Simulation summary

Within r2SCAN, an ordered alloy with Al substituting for 1 of 6 Ga atoms in GaN (#186) (WZ structure, P31m Ga<sub>5</sub>AlN<sub>6</sub> cell, charge state q = 0, tension ∥ [0001], other σ<sub>ij</sub> = 0) is found to have a d(Ga–N) of the most stretched bond at tensile strain ε = 0% of 1.956 Å, a d(Ga–N) of the most stretched bond at tensile strain ε = 1% of 1.966 Å, a d(Ga–N) of the most stretched bond at tensile strain ε = 2.5% of 1.983 Å, a d(Ga–N) of the most stretched bond at tensile strain ε = 5% of 2.017 Å, a d(Ga–N) of the most stretched bond at tensile strain ε = 7.5% of 2.056 Å and a d(Ga–N) of the most stretched bond at tensile strain ε = 10% of 2.113 Å.